Calculated properties

WNbSe3Te (P3m1), +3% biaxial strain in the (0001) plane by rev-vdW-DF2 → lattice strain perpendicular to the (0001) planes -1.305 %
1T-HfSe2 (P-3m1), -1.5% biaxial strain in the (0001) plane by PBE+D3(BJ) → lattice strain perpendicular to the (0001) planes 0.546 %
Ni7Si4 (P-6m2), -0.5% biaxial strain in the (0001) plane by PBEsol → lattice strain perpendicular to the (0001) planes 0.326 %
W2SSe3 (P3m1), -0.75% biaxial strain in the (0001) plane by PBE+D3(BJ) → lattice strain perpendicular to the (0001) planes 0.281 %
Cd2Zn2S3Se (P3m1), +0.5% biaxial strain in the (0001) plane by PBEsol → lattice strain perpendicular to the (0001) planes -0.372 %
Sc2InGa2N5 (R-3m), +1.5% biaxial strain in the (0001) plane by PBE → lattice strain perpendicular to the (0001) planes -0.638 %
TiPdGe (P-62m), -1% biaxial strain in the (0001) plane by PBEsol → lattice strain perpendicular to the (0001) planes 1.355 %
BaCaSb4O12 (P-31m), -0.8% biaxial strain in the (0001) plane by PBEsol → lattice strain perpendicular to the (0001) planes 0.800 %
Ti2SSe2Te (P3m1), -1.5% biaxial strain in the (0001) plane by rev-vdW-DF2 → lattice strain perpendicular to the (0001) planes 0.721 %
TiMo3Se3Te5 (P3m1), -3% biaxial strain in the (0001) plane by rev-vdW-DF2 → lattice strain perpendicular to the (0001) planes 2.058 %
LaNdH6 (R-3m), +1.5% biaxial strain in the (0001) plane by LDA → lattice strain perpendicular to the (0001) planes -0.430 %
pilsenite (Bi4Te3), +3% biaxial strain in the (0001) plane by PBE → lattice strain perpendicular to the (0001) planes -3.545 %
Sb10Te3 (R-3m), -1.5% biaxial strain in the (0001) plane by PBEsol → lattice strain perpendicular to the (0001) planes 1.785 %
LuRu3B2 (P6/mmm), -3% biaxial strain in the (0001) plane by r2SCAN → lattice strain perpendicular to the (0001) planes 2.134 %
MgCdZnO3 (P3m1), -3% biaxial strain in the (0001) plane by PBEsol → lattice strain perpendicular to the (0001) planes 2.277 %
Co3Zn2O8 (P63mc), -1% biaxial strain in the (0001) plane by r2SCAN → lattice strain perpendicular to the (0001) planes 1.062 %
Ti4AlN3 MAX phase, -1% biaxial strain in the (0001) plane by PBEsol → lattice strain perpendicular to the (0001) planes 0.623 %
GaBiO4 (P3121), +3% biaxial strain in the (0001) plane by PBE → lattice strain perpendicular to the (0001) planes -1.355 %
Li2TaNbO6 (R3), +0.75% biaxial strain in the (0001) plane by PBE → lattice strain perpendicular to the (0001) planes -0.416 %
Ga2AlPSb2 (P3m1), +2.25% biaxial strain in the (0001) plane by r2SCAN → lattice strain perpendicular to the (0001) planes -1.027 %
PbGe2C (P3m1), -2% biaxial strain in the (0001) plane by rev-vdW-DF2 → lattice strain perpendicular to the (0001) planes 1.275 %
MoVS4 (P-6m2), -2.4% biaxial strain in the (0001) plane by PBE+D3(BJ) → lattice strain perpendicular to the (0001) planes 0.857 %
Mo2SeTe3 (P3m1), +2.4% biaxial strain in the (0001) plane by rev-vdW-DF2 → lattice strain perpendicular to the (0001) planes -1.183 %
Zr3Si3N8 (P-6), -0.8% biaxial strain in the (0001) plane by PBE → lattice strain perpendicular to the (0001) planes 0.438 %